Calculated properties

Q: What does PW91 give for a two-dimensional crystal of GaS (remark: doubtful)?
A: The mh* (harmonic average over directions) is 3.594 m0.

Task: estimate the SCAN result for AlAs4Ga3 [Pm] (under +1.5% shear between [001] and [100]).
Answer: mh* (harmonic average over directions) 0.123 m0

Task: estimate the GGA-PBEsol result for AlC2Nb [P63mc].
Answer: mh* (harmonic average over directions) 0.728 m0

Q: What does LDA give for W3MoS5Se3 [Pm]?
A: The mh* (harmonic average over directions) is 0.819 m0.